## Mn5Pd3 [Cmmm]
r²SCAN results
magnetic moment: 0.38 μB/atom